Computed values

According to PBE, HfTaNbN3 [Imm2] (+3.6% strain along [001], no Poisson relaxation) has an avg. NN distance rNN of 2.215 Å, a shortest N–X distance (X in the first shell) of 2.192 Å and a longest center-to-vertex distance in the N coordination polyhedron of 2.478 Å.
At the PBEsol level, HfV2GeO8 [P-4m2] (on the lattice of HfZr2GeO8) shows an avg. NN distance rNN of 1.950 Å and a mean V-site bond distance (CN = 4) of 1.931 Å.
According to PBEsol, V3PdCu3Mg [P4mm] ((001) in-plane biaxial strain of +2.4%, no out-of-plane cell relaxation) has an avg. NN distance rNN of 2.592 Å, a shortest Mg–X distance (X in the first shell) of 2.615 Å and a longest center-to-vertex distance in the Mg coordination polyhedron of 2.839 Å.
At the LDA level, Hf2SnSiO8 [I-4m2] (+3% biaxial strain in the (001) plane, other dimensions held) shows an avg. NN distance rNN of 1.855 Å, a shortest Hf–X distance (X in the first shell) of 2.097 Å and a longest center-to-vertex distance in the Hf coordination polyhedron of 2.237 Å.
At the PBE level, a sheet of NbS2 (on the lattice of HfS2) shows an avg. NN distance rNN of 2.540 Å, a distance between the outermost atomic planes of 2.846 Å and a mean Nb-site bond distance (CN = 6) of 2.540 Å.
According to rev-vdW-DF2, YGe2SbTe5 [P3m1] (+2.4% strain along [0001], no Poisson relaxation) has an avg. NN distance rNN of 2.992 Å, a shortest Te–X distance (X in the first shell) of 2.945 Å and a longest center-to-vertex distance in the Te coordination polyhedron of 3.284 Å.
At the PBE level, PdPt3Si4 [Pm] (in the PdNi3Si4 lattice) shows an avg. NN distance rNN of 2.365 Å and a mean Pt-site bond distance (CN = 10) of 2.550 Å.
At the PBE level, TaWSi4 [C2/m] ((010) in-plane biaxial strain of +2.4%, no out-of-plane cell relaxation) shows an avg. NN distance rNN of 2.685 Å, a shortest Si–X distance (X in the first shell) of 2.678 Å and a longest center-to-vertex distance in the Si coordination polyhedron of 2.756 Å.
According to PBEsol, Al4P2AsSb [Cm] (in the Ga4P2AsSb lattice) has an avg. NN distance rNN of 2.407 Å and a mean Al-site bond distance (CN = 4) of 2.456 Å.
According to PBEsol, a two-dimensional structure of WTe2 (biaxial strain ε∥ = +3%) has an avg. NN distance rNN of 2.731 Å, a distance between the outermost atomic planes of 3.544 Å, a shortest Te–X distance (X in the first shell) of 2.731 Å and a longest center-to-vertex distance in the Te coordination polyhedron of 2.731 Å.
At the PBEsol level, Zn4SiS6 [Cc] (on the lattice of Cd4SiS6) shows an avg. NN distance rNN of 2.295 Å and a mean Zn-site bond distance (CN = 4) of 2.463 Å.
According to PBEsol, TiWO5 [Pmn2_1] ((001) in-plane biaxial strain of +1%, no out-of-plane cell relaxation) has an avg. NN distance rNN of 1.814 Å, a shortest O–X distance (X in the first shell) of 1.698 Å and a longest center-to-vertex distance in the O coordination polyhedron of 2.010 Å.
At the PBEsol level, Au6GaSi2 [P-62m] (remark: doubtful) shows an avg. NN distance rNN of 2.640 Å, a cell parameter a of 7.514 Å, a length of lattice vector c of 3.037 Å and a mean Ga-site bond distance (CN = 6) of 2.744 Å.
At the PBEsol level, a two-dimensional structure of NbSI2 (remark: doubtful) shows an avg. NN distance rNN of 2.501 Å.
At the r²SCAN level, ZrSn2PtSe8 [C2/m] (in the ZrSn2PtS8 lattice) shows an avg. NN distance rNN of 2.566 Å and a mean Se-site bond distance (CN = 3) of 2.626 Å.
At the rev-vdW-DF2 level, Sc2Ge2Te5 [P-3m1] ((0001) in-plane biaxial strain of +1.6%, no out-of-plane cell relaxation) shows an avg. NN distance rNN of 2.937 Å, a shortest Sc–X distance (X in the first shell) of 2.858 Å and a longest center-to-vertex distance in the Sc coordination polyhedron of 3.091 Å.
According to PBEsol, TiSiC2 [P3m1] (in the TaSiC2 lattice) has an avg. NN distance rNN of 1.962 Å and a mean Ti-site bond distance (CN = 4) of 2.040 Å.
According to PBE, GaAl5P6 [P3m1] (on the lattice of GaAl5As6) has an avg. NN distance rNN of 2.481 Å and a mean P-site bond distance (CN = 4) of 2.483 Å.
According to PBE, Al8P3As2Sb3 [P3m1] (in the Ga8P3As2Sb3 lattice) has an avg. NN distance rNN of 2.485 Å and a mean Al-site bond distance (CN = 4) of 2.533 Å.
At the PBE level, ordered Hf0.25Ti0.75Si2 [Imm2] (shear strain of +1.5% between the [001] and [010] directions) shows an avg. NN distance rNN of 2.514 Å, a shortest Hf–X distance (X in the first shell) of 2.666 Å and a longest center-to-vertex distance in the Hf coordination polyhedron of 2.902 Å.
At the PBE level, Ga4PAsSb2 [Cm] ((001) in-plane biaxial strain of -3%, no out-of-plane cell relaxation) shows an avg. NN distance rNN of 2.444 Å, a shortest P–X distance (X in the first shell) of 2.349 Å and a longest center-to-vertex distance in the P coordination polyhedron of 2.413 Å.
According to rev-vdW-DF2, Bi2CoAlO6 [Pmm2] (-2.4% biaxial strain in the (001) plane, other dimensions held) (remark: not the ground state) has an avg. NN distance rNN of 1.914 Å, a shortest Bi–X distance (X in the first shell) of 2.266 Å and a longest center-to-vertex distance in the Bi coordination polyhedron of 2.317 Å.
According to rev-vdW-DF2, Ge2Ga2Te5 [P-3m1] ((0001) in-plane biaxial strain of +2%, no out-of-plane cell relaxation) has an avg. NN distance rNN of 2.868 Å, a shortest Ga–X distance (X in the first shell) of 2.774 Å and a longest center-to-vertex distance in the Ga coordination polyhedron of 3.131 Å.
At the PBE+D3(BJ) level, Be2PI [P3m1] (in the Be2AsI lattice) shows an avg. NN distance rNN of 2.206 Å and a mean P-site bond distance (CN = 4) of 2.156 Å.
At the PBEsol level, LaAgOS [P3m1] (+3.6% uniaxial strain along [1-100], other dimensions held) shows an avg. NN distance rNN of 2.413 Å, a shortest La–X distance (X in the first shell) of 2.402 Å and a longest center-to-vertex distance in the La coordination polyhedron of 2.484 Å.
According to PBEsol, CoAgCu2Al6 [P3m1] (+4.5% shear strain between [1-100] and [11-20]) has an avg. NN distance rNN of 2.413 Å, a shortest Al–X distance (X in the first shell) of 2.348 Å and a longest center-to-vertex distance in the Al coordination polyhedron of 3.123 Å.
According to LDA, a sheet of Hf3TaS3Se5 (+0.5% biaxial strain in its plane) has an avg. NN distance rNN of 2.529 Å, a distance between the outermost atomic planes of 3.256 Å, a shortest Se–X distance (X in the first shell) of 2.576 Å and a longest center-to-vertex distance in the Se coordination polyhedron of 2.650 Å.
At the PBEsol level, a two-dimensional structure of SnZnSSe (in the SnCdSSe lattice) shows an avg. NN distance rNN of 2.420 Å, a distance between the outermost atomic planes of 2.607 Å and a mean Zn-site bond distance (CN = 3) of 2.352 Å.
At the LDA level, GeSi2N4 [P2_1/m] ((001) in-plane biaxial strain of +2%, no out-of-plane cell relaxation) shows an avg. NN distance rNN of 1.755 Å, a shortest Si–X distance (X in the first shell) of 1.735 Å and a longest center-to-vertex distance in the Si coordination polyhedron of 1.770 Å.
According to PBE, ordered Ga0.5Al0.5P [Pmc2_1] (shear strain of +1.12% between the [010] and [001] directions) has an avg. NN distance rNN of 2.379 Å, a shortest Ga–X distance (X in the first shell) of 2.380 Å and a longest center-to-vertex distance in the Ga coordination polyhedron of 2.394 Å.
At the PBEsol level, CdTe [P6_422] (+2% strain along [0001], no Poisson relaxation) shows an avg. NN distance rNN of 2.861 Å, a shortest Te–X distance (X in the first shell) of 2.861 Å and a longest center-to-vertex distance in the Te coordination polyhedron of 2.861 Å.
According to PBEsol, a sheet of MoTe2 has an avg. NN distance rNN of 2.713 Å, a distance between the outermost atomic planes of 3.616 Å, a cell parameter a of 3.503 Å and a mean Te-site bond distance (CN = 3) of 2.713 Å.